Computed values

Within r2SCAN+rVV10 on r2SCAN geometries, decohesion at a (111) layer of germanium atoms substituting for aluminum in Al (space group Fm$\bar{3}$m, cubic) (3.63 Ge per nm² or 1 per 4 primitive cells of the plane, neutral cell, cut between atomic planes 2.30 Å apart) (remark: the same calculation in r2SCAN missed its lab check) is found to have a change in the relaxed work of separation per Ge atom (its segregation energy from the crystal to the new surface, negative if it embrittles) of -0.40 eV and a relative change in the relaxed work of separation (from the pure crystal's) of -10.5 %.
Decohesion at a (100) layer of germanium atoms substituting for silicon in Si (space group Fd$\bar{3}$m, cubic) (1.69 Ge per nm² or 1 per 4 primitive cells of the plane, neutral cell, cut between atomic planes 1.36 Å apart) was studied in r2SCAN+rVV10 on r2SCAN geometries (remark: not checked against measurements), where its change in the relaxed work of separation per Ge atom (its segregation energy from the crystal to the new surface, negative if it embrittles) equals -0.34 eV, its relative change in the relaxed work of separation (from the pure crystal's) equals -2.9 % and its relaxed work of separation (both faces together) equals 3.11 J/m².